zinc gallium oxide spinel, neutral Ga-on-Zn antisite, 28-atom simulation cell by r2SCAN (remark: doubtful) -> total magnetic moment per cell 0.222 μ_B, largest single-site spin moment (m_max) 0.046 μ_B
L11 PtAg(11-20), 9.7 Å thick layer by PBE (remark: doubtful: it includes the strain energy of another functional's geometry) -> surface energy 1.60 J/m2
Hf4PtCd (space group C2/m) by PET-OMat-S (machine-learned potential) -> atomic volume 20.6 A^3/atom
monoclinic MgZnBr4 (space group #12), two-dimensional (2D) nanosheet, 1-layer slab by HSE06@PBE -> valence band maximum below the vacuum level 7.98 eV